Relaxed structures from a DFT study of the reaction O-H* + BCl3 → O-BCl2* + HCl (first ligand exchange) on chlorinated α-Al2O3(0001), with 5.1 terminal Cl and 5.1 bridging OH per nm²

They can include metastable forms, forms that only their symmetry keeps from distorting, and reference structures, such as a clean host or a free molecule. Many lattices were held, and may come from another functional. Learned potentials proposed many of the starting structures, and made any amorphous part.

A slab (56 Al, 1 B, 17 Cl, 14 H and 84 O atoms), relaxed in r2SCAN+rVV10 with the first 49 atoms held:
172
Lattice="12.5758 0 0 -6.2879 10.891 0 0 0 27.5" pbc="T T F"
Cl 7.958 1.451 6
Cl 3.473 2.996 6
Cl -1.035 4.543 6
Cl 7.07 6.114 6
Cl 2.557 7.667 6
Cl -1.926 9.218 6
Cl 6.163 10.778 6.001
H 1.761 1.189 7.833
H 9.84 2.75 7.829
H 5.354 4.301 7.833
H 0.86 5.86 7.831
H -3.632 7.416 7.831
H 4.453 8.972 7.831
H -0.038 10.528 7.832
Al 7.937 1.525 8.087
Al 3.446 3.079 8.087
Al -1.046 4.635 8.087
Al 7.04 6.192 8.087
Al 2.547 7.748 8.087
Al -1.944 9.303 8.087
Al 6.141 10.86 8.087
O 1.212 1.088 8.631
O 9.296 2.645 8.631
O 4.805 4.2 8.631
O 0.312 5.756 8.629
O -4.177 7.312 8.631
O 3.905 8.868 8.629
O -0.585 10.424 8.63
O 10.987 0.624 8.8
O 3.785 1.535 8.829
O 6.496 2.179 8.801
O -0.706 3.09 8.828
O 2.005 3.735 8.8
O 7.378 4.646 8.828
O -2.487 5.291 8.801
O 2.886 6.202 8.827
O 5.598 6.847 8.8
O -1.605 7.758 8.828
O 1.106 8.403 8.801
O 6.479 9.314 8.828
O -3.385 9.958 8.801
O 1.988 10.87 8.827
Al 5.338 1.126 9.641
Al 0.847 2.682 9.64
Al 8.931 4.238 9.641
Al 4.44 5.794 9.639
Al -0.051 7.35 9.64
Al -4.543 8.906 9.64
Al 3.542 10.462 9.64
Al 2.733 0.52 9.982
Al 10.817 2.079 9.984
Al 6.327 3.632 9.983
Al 1.836 5.188 9.984
Al -2.655 6.743 9.987
Al 5.429 8.298 9.983
Al 0.937 9.855 9.984
O 4.307 0.078 10.876
O 6.744 0.544 10.906
O 9.608 0.965 10.92
O -0.187 1.639 10.876
O 2.251 2.103 10.905
O 5.119 2.519 10.917
O 7.902 3.194 10.877
O 10.34 3.664 10.918
O 0.625 4.077 10.924
O 3.412 4.746 10.874
O 5.849 5.212 10.909
O 8.714 5.632 10.928
O -1.084 6.304 10.885
O 1.352 6.769 10.909
O 4.222 7.187 10.917
O 7.005 7.856 10.879
O -3.137 8.324 10.912
O -0.274 8.741 10.925
O 2.511 9.414 10.876
O 4.947 9.883 10.906
O -4.763 10.299 10.918
Al 12.561 0.006 11.727
Al 8.069 1.561 11.729
Al 3.579 3.113 11.728
Al -0.909 4.675 11.75
Al 7.172 6.224 11.74
Al 2.68 7.781 11.732
Al -1.812 9.34 11.737
Al 5.408 1.026 12.236
Al 0.909 2.592 12.236
Al 9.005 4.145 12.246
Al 4.512 5.695 12.236
Al 0.012 7.257 12.247
Al -4.477 8.806 12.238
Al 3.608 10.365 12.238
O 3.866 1.627 13.04
O 2.974 6.293 13.04
O 6.559 9.406 13.042
O 8.356 0.064 13.054
O 11.221 0.492 13.06
O 1.08 0.96 13.083
O 6.731 2.039 13.052
O 9.174 2.512 13.095
O -0.626 3.19 13.065
O 2.241 3.6 13.057
O 4.684 4.064 13.095
O 7.467 4.741 13.062
O -2.252 5.165 13.098
O 0.182 5.623 13.105
O 5.837 6.708 13.062
O 8.273 7.178 13.116
O -1.534 7.844 13.07
O 1.342 8.269 13.067
O 3.783 8.731 13.09
O -3.152 9.819 13.061
O -0.716 10.287 13.096
Al 2.655 0.52 13.974
Al 10.742 2.075 14.003
Al 6.257 3.618 13.998
Al 1.766 5.176 13.984
Al -2.739 6.745 14.022
Al 5.356 8.291 13.985
Al 0.857 9.845 14.012
Al 8.135 1.457 14.316
Al 3.652 3.02 14.321
Al 7.242 6.128 14.342
Al 2.76 7.689 14.321
Al -1.76 9.247 14.333
Al 6.331 10.805 14.314
Al -0.839 4.592 14.358
O 9.684 1.054 15.144
O 5.196 2.603 15.147
O 1.603 6.619 15.141
O 4.308 7.271 15.145
O -0.214 8.835 15.142
O -4.687 10.404 15.118
O 6.978 0.415 15.177
O 2.493 1.967 15.157
O -1.996 3.535 15.202
O 0.717 4.157 15.158
O 6.084 5.078 15.184
O 8.799 5.721 15.197
O -2.919 8.205 15.212
O 5.182 9.746 15.161
O -0.322 1.499 15.34
O 7.749 3.056 15.282
O 3.282 4.607 15.33
O 6.864 7.725 15.333
O -2.122 10.843 15.328
O -1.154 6.187 15.442
O 2.387 9.263 15.361
Al 5.529 1.058 15.886
Al 1.05 2.602 15.876
Al 9.108 4.144 15.895
Al 4.634 5.725 15.887
Al 0.218 7.33 15.898
Al -4.385 8.872 15.882
Al 3.738 10.398 15.882
H 7.251 2.941 16.114
H 2.734 4.499 16.129
H 6.302 7.645 16.126
H -2.681 10.764 16.122
H 11.726 1.371 16.151
H -1.729 6.098 16.228
H 1.917 9.062 16.206
Cl 0.888 7.82 17.851
Cl -4.688 9.101 17.94
Cl 5.426 1.087 17.972
Cl 1.068 2.599 17.964
Cl 8.824 3.85 17.951
Cl 4.555 5.769 17.974
Cl 3.813 10.525 17.965
Cl -2.314 6.878 18.425
B -1.282 6.543 19.819
Cl -0.462 5.03 19.933
Cl -1.184 7.739 21.062

A slab (56 Al, 1 B, 17 Cl, 14 H and 84 O atoms), relaxed in r2SCAN+rVV10 with the first 49 atoms held:
172
Lattice="12.5758 0 0 -6.2879 10.891 0 0 0 27.5" pbc="T T F"
Cl 7.958 1.451 6
Cl 3.473 2.996 6
Cl -1.035 4.543 6
Cl 7.07 6.114 6
Cl 2.557 7.667 6
Cl -1.926 9.218 6
Cl 6.163 10.778 6.001
H 1.761 1.189 7.833
H 9.84 2.75 7.829
H 5.354 4.301 7.833
H 0.86 5.86 7.831
H -3.632 7.416 7.831
H 4.453 8.972 7.831
H -0.038 10.528 7.832
Al 7.937 1.525 8.087
Al 3.446 3.079 8.087
Al -1.046 4.635 8.087
Al 7.04 6.192 8.087
Al 2.547 7.748 8.087
Al -1.944 9.303 8.087
Al 6.141 10.86 8.087
O 1.212 1.088 8.631
O 9.296 2.645 8.631
O 4.805 4.2 8.631
O 0.312 5.756 8.629
O -4.177 7.312 8.631
O 3.905 8.868 8.629
O -0.585 10.424 8.63
O 10.987 0.624 8.8
O 3.785 1.535 8.829
O 6.496 2.179 8.801
O -0.706 3.09 8.828
O 2.005 3.735 8.8
O 7.378 4.646 8.828
O -2.487 5.291 8.801
O 2.886 6.202 8.827
O 5.598 6.847 8.8
O -1.605 7.758 8.828
O 1.106 8.403 8.801
O 6.479 9.314 8.828
O -3.385 9.958 8.801
O 1.988 10.87 8.827
Al 5.338 1.126 9.641
Al 0.847 2.682 9.64
Al 8.931 4.238 9.641
Al 4.44 5.794 9.639
Al -0.051 7.35 9.64
Al -4.543 8.906 9.64
Al 3.542 10.462 9.64
Al 2.735 0.518 9.985
Al 10.818 2.079 9.981
Al 6.328 3.633 9.983
Al 1.832 5.188 9.981
Al -2.656 6.744 9.987
Al 5.43 8.298 9.984
Al 0.935 9.856 9.983
O 4.31 0.078 10.885
O 6.745 0.548 10.915
O 9.608 0.964 10.923
O -0.185 1.634 10.874
O 2.254 2.101 10.907
O 5.12 2.52 10.923
O 7.899 3.192 10.881
O 10.337 3.657 10.908
O 0.625 4.071 10.915
O 3.41 4.748 10.875
O 5.848 5.215 10.91
O 8.709 5.632 10.919
O -1.086 6.307 10.88
O 1.354 6.775 10.901
O 4.219 7.189 10.918
O 7.005 7.858 10.883
O -3.137 8.326 10.915
O -0.274 8.746 10.925
O 2.508 9.417 10.879
O 4.946 9.88 10.908
O -4.76 10.298 10.92
Al 12.565 0.002 11.724
Al 8.072 1.563 11.737
Al 3.577 3.115 11.727
Al -0.915 4.671 11.748
Al 7.18 6.228 11.738
Al 2.674 7.783 11.727
Al -1.812 9.333 11.748
Al 5.409 1.029 12.241
Al 0.907 2.594 12.231
Al 9.004 4.149 12.239
Al 4.509 5.701 12.23
Al 0 7.253 12.237
Al 3.605 10.368 12.235
Al -4.465 8.793 12.252
O 0.205 5.609 13.049
O 2.969 6.297 13.043
O 6.561 9.407 13.049
O 8.356 0.072 13.06
O 11.221 0.489 13.059
O 1.081 0.963 13.086
O 3.871 1.632 13.052
O 6.733 2.048 13.075
O 9.168 2.512 13.102
O -0.622 3.188 13.056
O 2.244 3.597 13.057
O 4.678 4.071 13.094
O 7.461 4.74 13.056
O -2.268 5.144 13.069
O 5.831 6.714 13.06
O 8.291 7.176 13.132
O -1.526 7.872 13.073
O 1.329 8.268 13.071
O 3.773 8.735 13.093
O -3.152 9.831 13.073
O -0.711 10.297 13.122
Al 2.652 0.528 13.973
Al 10.751 2.078 13.984
Al 6.251 3.637 13.982
Al 1.753 5.177 13.962
Al 5.348 8.295 13.984
Al 0.858 9.848 14.007
Al -2.674 6.714 14.126
Al 8.143 1.471 14.334
Al 3.651 3.028 14.324
Al 7.236 6.144 14.322
Al 2.738 7.687 14.317
Al -1.76 9.253 14.35
Al 6.329 10.808 14.312
Al -0.856 4.626 14.354
O 0.717 4.172 15.144
O 4.287 7.283 15.149
O -4.69 10.422 15.134
O 6.988 0.417 15.19
O 9.694 1.053 15.152
O 2.496 1.977 15.174
O 5.209 2.622 15.153
O -1.983 3.502 15.184
O 6.076 5.084 15.17
O 8.735 5.741 15.215
O -1.258 6.15 15.241
O 1.582 6.63 15.154
O -2.925 8.24 15.242
O -0.207 8.831 15.21
O 5.179 9.752 15.17
O -0.317 1.501 15.327
O 3.28 4.617 15.336
O 6.839 7.736 15.32
O 2.367 9.276 15.331
O -2.111 10.86 15.35
O 7.801 3.075 15.372
Al 0.032 7.176 15.73
Al 5.54 1.073 15.881
Al 1.038 2.619 15.862
Al 9.179 4.207 15.853
Al 4.632 5.733 15.871
Al -4.408 8.876 15.87
Al 3.728 10.391 15.874
H 11.708 1.397 16.124
H 7.202 2.994 16.135
H 2.703 4.521 16.114
H 6.287 7.654 16.12
H 1.799 9.153 16.113
H -2.697 10.786 16.123
Cl 0.674 7.091 17.906
Cl -4.801 9.048 17.934
Cl 5.54 1.152 17.978
Cl 0.977 2.655 17.958
Cl 9.177 4.116 18.028
Cl 4.62 5.797 17.967
Cl 3.678 10.442 17.969
H -2.74 5.684 18.324
Cl -2.372 7.048 18.581
B -0.61 6.922 19.464
Cl -0.392 5.325 20.166
Cl -0.432 8.371 20.45

A slab (56 Al, 1 B, 17 Cl, 14 H and 84 O atoms), relaxed in r2SCAN+rVV10 with the first 49 atoms held:
172
Lattice="12.5758 0 0 -6.2879 10.891 0 0 0 27.5" pbc="T T F"
Cl 7.958 1.451 6
Cl 3.473 2.996 6
Cl -1.035 4.543 6
Cl 7.07 6.114 6
Cl 2.557 7.667 6
Cl -1.926 9.218 6
Cl 6.163 10.778 6.001
H 1.761 1.189 7.833
H 9.84 2.75 7.829
H 5.354 4.301 7.833
H 0.86 5.86 7.831
H -3.632 7.416 7.831
H 4.453 8.972 7.831
H -0.038 10.528 7.832
Al 7.937 1.525 8.087
Al 3.446 3.079 8.087
Al -1.046 4.635 8.087
Al 7.04 6.192 8.087
Al 2.547 7.748 8.087
Al -1.944 9.303 8.087
Al 6.141 10.86 8.087
O 1.212 1.088 8.631
O 9.296 2.645 8.631
O 4.805 4.2 8.631
O 0.312 5.756 8.629
O -4.177 7.312 8.631
O 3.905 8.868 8.629
O -0.585 10.424 8.63
O 10.987 0.624 8.8
O 3.785 1.535 8.829
O 6.496 2.179 8.801
O -0.706 3.09 8.828
O 2.005 3.735 8.8
O 7.378 4.646 8.828
O -2.487 5.291 8.801
O 2.886 6.202 8.827
O 5.598 6.847 8.8
O -1.605 7.758 8.828
O 1.106 8.403 8.801
O 6.479 9.314 8.828
O -3.385 9.958 8.801
O 1.988 10.87 8.827
Al 5.338 1.126 9.641
Al 0.847 2.682 9.64
Al 8.931 4.238 9.641
Al 4.44 5.794 9.639
Al -0.051 7.35 9.64
Al -4.543 8.906 9.64
Al 3.542 10.462 9.64
Al 2.735 0.518 9.986
Al 10.818 2.079 9.982
Al 6.328 3.633 9.984
Al 1.833 5.187 9.981
Al -2.657 6.743 9.986
Al 5.431 8.298 9.985
Al 0.935 9.857 9.983
O 4.311 0.078 10.885
O 6.746 0.547 10.916
O 9.608 0.962 10.923
O -0.185 1.633 10.876
O 2.254 2.101 10.908
O 5.12 2.519 10.922
O 7.898 3.192 10.88
O 10.336 3.656 10.905
O 0.625 4.073 10.915
O 3.41 4.748 10.876
O 5.847 5.216 10.908
O 8.708 5.633 10.917
O -1.085 6.308 10.878
O 1.355 6.776 10.9
O 4.219 7.19 10.916
O 7.005 7.859 10.882
O -3.136 8.326 10.914
O -0.274 8.746 10.926
O 2.508 9.417 10.879
O 4.947 9.882 10.909
O -4.761 10.298 10.921
Al 12.565 0.002 11.73
Al 8.071 1.565 11.74
Al 3.579 3.115 11.729
Al -0.917 4.671 11.744
Al 7.179 6.227 11.74
Al 2.677 7.783 11.722
Al -1.814 9.333 11.746
Al 5.41 1.031 12.242
Al 0.907 2.592 12.232
Al 9 4.15 12.241
Al 4.512 5.696 12.233
Al 0 7.253 12.231
Al 3.606 10.372 12.236
Al -4.468 8.794 12.252
O 2.969 6.297 13.042
O 8.358 0.074 13.063
O 11.22 0.492 13.067
O 1.081 0.963 13.093
O 3.87 1.629 13.054
O 6.731 2.045 13.076
O 9.167 2.509 13.094
O -0.622 3.189 13.053
O 2.245 3.595 13.055
O 4.682 4.067 13.098
O 7.455 4.741 13.051
O -2.265 5.146 13.055
O 0.208 5.615 13.051
O 5.829 6.715 13.058
O 8.288 7.178 13.126
O -1.521 7.871 13.077
O 1.326 8.267 13.075
O 3.776 8.737 13.092
O 6.561 9.411 13.053
O -3.153 9.83 13.072
O -0.71 10.295 13.124
Al 2.652 0.525 13.982
Al 10.743 2.088 13.984
Al 6.261 3.633 14.004
Al 1.755 5.171 13.958
Al 5.353 8.295 13.985
Al 0.862 9.857 14.002
Al -2.686 6.707 14.121
Al 8.143 1.483 14.34
Al 3.654 3.024 14.324
Al -0.868 4.62 14.347
Al 7.239 6.137 14.324
Al 2.744 7.689 14.307
Al -1.764 9.254 14.345
Al 6.33 10.814 14.322
O 0.711 4.181 15.137
O 4.286 7.289 15.147
O -4.691 10.417 15.145
O 6.99 0.419 15.196
O 9.696 1.055 15.16
O 2.491 1.98 15.176
O 5.203 2.62 15.165
O -1.994 3.507 15.178
O 6.069 5.092 15.175
O 8.739 5.731 15.193
O -1.267 6.145 15.233
O 1.594 6.636 15.165
O -2.922 8.239 15.237
O -0.206 8.838 15.228
O 5.18 9.754 15.181
O -0.311 1.51 15.346
O 7.797 3.085 15.343
O 3.275 4.616 15.327
O 6.839 7.736 15.315
O 2.363 9.28 15.314
O -2.116 10.859 15.335
Al 0.025 7.171 15.658
Al 5.536 1.07 15.885
Al 1.039 2.635 15.864
Al 9.187 4.223 15.92
Al 4.623 5.737 15.868
Al -4.403 8.865 15.874
Al 3.721 10.388 15.863
H 11.677 1.437 16.118
H 2.721 4.502 16.12
H 6.294 7.643 16.117
H 1.788 9.173 16.091
H -2.685 10.778 16.12
H 7.264 2.984 16.151
Cl 0.703 6.724 17.899
Cl -4.778 8.991 17.948
Cl 5.454 1.057 17.982
Cl 1.033 2.766 17.962
Cl 9.086 4.095 18.016
Cl 4.525 5.818 17.962
Cl 3.584 10.372 17.967
Cl -2.089 7.49 18.726
B -0.69 6.58 19.067
H 4.849 8.826 19.564
Cl -0.434 5.568 20.413
Cl 4.954 8.348 20.75

A slab (56 Al, 1 B, 17 Cl, 14 H and 84 O atoms), relaxed in r2SCAN+rVV10 with the first 49 atoms held:
172
Lattice="12.5758 0 0 -6.2879 10.891 0 0 0 27.5" pbc="T T F"
Cl 7.958 1.451 6
Cl 3.473 2.996 6
Cl -1.035 4.543 6
Cl 7.07 6.114 6
Cl 2.557 7.667 6
Cl -1.926 9.218 6
Cl 6.163 10.778 6.001
H 1.761 1.189 7.833
H 9.84 2.75 7.829
H 5.354 4.301 7.833
H 0.86 5.86 7.831
H -3.632 7.416 7.831
H 4.453 8.972 7.831
H -0.038 10.528 7.832
Al 7.937 1.525 8.087
Al 3.446 3.079 8.087
Al -1.046 4.635 8.087
Al 7.04 6.192 8.087
Al 2.547 7.748 8.087
Al -1.944 9.303 8.087
Al 6.141 10.86 8.087
O 1.212 1.088 8.631
O 9.296 2.645 8.631
O 4.805 4.2 8.631
O 0.312 5.756 8.629
O -4.177 7.312 8.631
O 3.905 8.868 8.629
O -0.585 10.424 8.63
O 10.987 0.624 8.8
O 3.785 1.535 8.829
O 6.496 2.179 8.801
O -0.706 3.09 8.828
O 2.005 3.735 8.8
O 7.378 4.646 8.828
O -2.487 5.291 8.801
O 2.886 6.202 8.827
O 5.598 6.847 8.8
O -1.605 7.758 8.828
O 1.106 8.403 8.801
O 6.479 9.314 8.828
O -3.385 9.958 8.801
O 1.988 10.87 8.827
Al 5.338 1.126 9.641
Al 0.847 2.682 9.64
Al 8.931 4.238 9.641
Al 4.44 5.794 9.639
Al -0.051 7.35 9.64
Al -4.543 8.906 9.64
Al 3.542 10.462 9.64
Al 2.733 0.521 9.98
Al 10.818 2.081 9.987
Al 6.327 3.63 9.98
Al 1.835 5.187 9.988
Al -2.651 6.741 9.989
Al 5.426 8.301 9.979
Al 0.938 9.854 9.984
O 4.309 0.075 10.869
O 6.746 0.541 10.902
O 9.61 0.966 10.918
O -0.189 1.645 10.881
O 2.249 2.103 10.902
O 5.121 2.519 10.91
O 7.906 3.194 10.872
O 10.346 3.67 10.932
O 0.624 4.08 10.938
O 3.412 4.744 10.871
O 5.846 5.212 10.901
O 8.718 5.632 10.93
O -1.08 6.298 10.9
O 1.351 6.764 10.919
O 4.219 7.188 10.914
O 7.001 7.86 10.869
O -3.136 8.324 10.908
O -0.272 8.736 10.927
O 2.512 9.413 10.875
O 4.947 9.886 10.906
O -4.765 10.301 10.916
Al 12.557 0.012 11.73
Al 8.071 1.562 11.724
Al 3.582 3.108 11.721
Al 7.165 6.226 11.724
Al 2.682 7.78 11.732
Al -1.811 9.34 11.73
Al -0.907 4.672 11.786
Al 5.414 1.02 12.23
Al 0.911 2.595 12.245
Al 9.006 4.148 12.249
Al 4.507 5.69 12.233
Al -4.486 8.82 12.222
Al 3.612 10.367 12.239
Al 0.016 7.249 12.259
O 8.359 0.061 13.048
O 3.873 1.621 13.019
O 6.735 2.033 13.04
O 7.461 4.741 13.044
O 2.975 6.289 13.042
O 6.555 9.411 13.037
O -3.149 9.816 13.047
O 11.222 0.499 13.065
O 1.081 0.957 13.08
O 9.178 2.515 13.092
O -0.619 3.2 13.096
O 2.247 3.601 13.055
O 4.688 4.057 13.084
O -2.243 5.179 13.131
O 5.827 6.706 13.051
O 8.242 7.187 13.077
O -1.536 7.829 13.073
O 1.347 8.265 13.071
O 3.787 8.731 13.088
O -0.714 10.278 13.091
O 0.18 5.627 13.17
Al 2.664 0.51 13.956
Al 10.74 2.085 14.015
Al 6.26 3.61 13.989
Al 1.787 5.163 14.011
Al -2.806 6.766 13.963
Al 5.36 8.293 13.984
Al 0.862 9.841 14.007
Al 8.134 1.454 14.308
Al 3.665 3.009 14.306
Al 7.215 6.127 14.32
Al 2.773 7.686 14.32
Al -1.755 9.238 14.33
Al -6.236 10.807 14.317
Al -0.807 4.586 14.443
O 9.682 1.059 15.139
O 2.516 1.944 15.119
O 5.203 2.591 15.133
O 8.785 5.741 15.146
O 4.318 7.269 15.142
O -0.211 8.817 15.13
O -4.674 10.392 15.111
O 6.981 0.405 15.166
O -2.02 3.545 15.224
O 0.76 4.107 15.2
O 6.08 5.07 15.17
O 1.632 6.614 15.16
O -2.928 8.191 15.17
O 5.187 9.749 15.163
O 7.743 3.051 15.252
O 3.297 4.596 15.325
O 6.858 7.722 15.305
O -2.107 10.829 15.331
O -0.314 1.497 15.361
O 2.402 9.262 15.365
Al 5.54 1.053 15.888
Al 1.103 2.541 15.915
Al 9.068 4.18 15.871
Al 4.641 5.722 15.89
O -1.021 6.086 15.85
Al 0.286 7.37 15.939
Al -4.382 8.854 15.878
Al 3.742 10.404 15.869
H 7.256 2.953 16.095
H 2.754 4.48 16.125
H 6.312 7.641 16.11
H -2.691 10.776 16.11
H 11.746 1.337 16.175
H 1.947 9.051 16.225
B -1.35 5.89 17.201
Cl 1.02 7.963 17.846
Cl 8.531 3.994 17.899
Cl -4.814 9.05 17.921
Cl 5.49 1.098 17.971
Cl 1.405 2.199 17.962
Cl 4.569 5.773 17.971
Cl 3.841 10.634 17.955
Cl -0.706 4.542 18.075
Cl -2.288 7.07 18.051
H 4.767 9.049 19.679
Cl 5.192 8.412 20.708

A slab (56 Al, 1 B, 17 Cl, 14 H and 84 O atoms), relaxed in r2SCAN+rVV10 with the first 49 atoms held:
172
Lattice="12.5758 0 0 -6.2879 10.891 0 0 0 27.5" pbc="T T F"
Cl 7.958 1.451 6
Cl 3.473 2.996 6
Cl -1.035 4.543 6
Cl 7.07 6.114 6
Cl 2.557 7.667 6
Cl -1.926 9.218 6
Cl 6.163 10.778 6
H 1.761 1.189 7.833
H 9.84 2.75 7.829
H 5.354 4.301 7.833
H 0.86 5.86 7.831
H -3.632 7.416 7.831
H 4.453 8.972 7.831
H -0.038 10.528 7.832
Al 7.937 1.525 8.087
Al 3.446 3.079 8.087
Al -1.046 4.635 8.087
Al 7.04 6.192 8.087
Al 2.547 7.748 8.087
Al -1.944 9.303 8.087
Al 6.141 10.86 8.087
O 1.212 1.088 8.631
O 9.296 2.645 8.631
O 4.805 4.2 8.631
O 0.312 5.756 8.629
O -4.177 7.312 8.631
O 3.905 8.868 8.629
O -0.585 10.424 8.63
O 10.987 0.624 8.8
O 3.785 1.535 8.829
O 6.496 2.179 8.801
O -0.706 3.09 8.828
O 2.005 3.735 8.8
O 7.377 4.646 8.828
O -2.487 5.291 8.801
O 2.886 6.202 8.827
O 5.598 6.847 8.8
O -1.605 7.758 8.828
O 1.106 8.403 8.801
O 6.479 9.314 8.828
O -3.385 9.959 8.801
O 1.988 10.87 8.827
Al 5.338 1.126 9.641
Al 0.847 2.682 9.64
Al 8.931 4.238 9.641
Al 4.44 5.794 9.639
Al -0.051 7.349 9.64
Al -4.543 8.906 9.64
Al 3.542 10.462 9.64
Al 2.734 0.52 9.984
Al 10.819 2.076 9.983
Al 6.327 3.632 9.984
Al 1.836 5.188 9.983
Al -2.656 6.744 9.983
Al 5.429 8.299 9.983
Al 0.937 9.856 9.984
O 4.308 0.08 10.878
O 6.744 0.547 10.91
O 9.609 0.964 10.921
O -0.183 1.635 10.877
O 2.253 2.103 10.91
O 5.118 2.52 10.922
O 7.901 3.191 10.877
O 10.338 3.658 10.909
O 0.627 4.076 10.921
O 3.41 4.747 10.877
O 5.846 5.214 10.908
O 8.711 5.632 10.921
O -1.082 6.303 10.878
O 1.355 6.77 10.909
O 4.219 7.187 10.92
O 7.003 7.859 10.876
O -3.136 8.326 10.909
O -0.271 8.744 10.922
O 2.511 9.415 10.877
O 4.948 9.882 10.908
O -4.762 10.299 10.921
Al 12.562 0.004 11.733
Al 8.07 1.56 11.735
Al 3.579 3.116 11.735
Al -0.912 4.672 11.734
Al 7.172 6.227 11.733
Al 2.68 7.783 11.734
Al -1.811 9.339 11.735
Al 5.406 1.031 12.24
Al 0.915 2.586 12.239
Al 8.999 4.142 12.239
Al 4.507 5.698 12.238
Al 0.016 7.254 12.239
Al -4.475 8.81 12.239
Al 3.609 10.366 12.239
O 8.357 0.07 13.053
O 11.224 0.489 13.063
O 1.085 0.955 13.097
O 3.866 1.626 13.053
O 6.732 2.044 13.066
O 9.169 2.511 13.097
O -0.625 3.182 13.052
O 2.24 3.6 13.065
O 4.677 4.066 13.097
O 7.459 4.737 13.051
O -2.251 5.157 13.063
O 0.187 5.622 13.098
O 2.967 6.293 13.052
O 5.833 6.712 13.062
O 8.271 7.178 13.096
O -1.524 7.85 13.053
O 1.342 8.268 13.065
O 3.779 8.734 13.097
O 6.561 9.405 13.05
O -3.149 9.824 13.065
O -0.712 10.291 13.1
Al 2.658 0.514 13.995
Al 10.743 2.069 13.994
Al 6.251 3.626 13.994
Al 1.76 5.181 13.996
Al -2.732 6.738 13.995
Al 5.353 8.293 13.993
Al 0.862 9.849 13.997
Al 8.139 1.466 14.331
Al 3.646 3.022 14.33
Al -0.845 4.576 14.329
Al 7.238 6.133 14.326
Al 2.748 7.689 14.33
Al -1.743 9.245 14.33
Al -6.234 10.8 14.328
O 9.691 1.051 15.146
O 5.199 2.609 15.148
O 0.707 4.163 15.15
O 8.79 5.72 15.144
O 4.3 7.275 15.147
O -0.191 8.832 15.15
O -4.682 10.387 15.149
O 6.981 0.413 15.178
O 2.489 1.969 15.177
O -2.002 3.523 15.172
O 6.082 5.08 15.173
O 1.591 6.636 15.176
O -2.901 8.193 15.176
O 5.185 9.746 15.171
O -0.315 1.499 15.345
O 3.279 4.613 15.348
O -1.214 6.168 15.345
O 6.869 7.724 15.34
O 2.382 9.281 15.348
O -2.112 10.836 15.348
O 7.773 3.057 15.351
Al 5.536 1.064 15.885
Al 1.043 2.617 15.889
Al 9.134 4.178 15.886
Al 4.64 5.731 15.888
Al 0.145 7.285 15.887
Al -4.348 8.84 15.887
Al 3.745 10.398 15.888
H 11.716 1.39 16.147
H 2.735 4.504 16.149
H -1.756 6.058 16.149
H 6.323 7.619 16.142
H -2.661 10.731 16.147
H 7.228 2.95 16.152
H 1.839 9.174 16.151
Cl 5.507 1.16 17.973
Cl 1.013 2.688 17.975
Cl 9.145 4.285 17.969
Cl 4.637 5.814 17.973
Cl 0.116 7.356 17.973
Cl -4.387 8.905 17.972
Cl 3.752 10.487 17.971
Cl 8.364 1.742 20.574
Cl 1.042 9.804 20.657
B 7.12 0.604 21
Cl 5.668 1.161 21.779
